formula	symmetry	case	functional	remark	result
Cs3LaLu2S6	C2/m, monoclinic	-	AM05	doubtful: it includes the strain energy of another functional's geometry	ΔH_f -1.77 eV per atom
(100)-oriented GaN6Sc5 surface	C2/m, monoclinic	thickness t = 13.5 Å	vdW-DF2	-	valence band maximum below the vacuum level 3.64 eV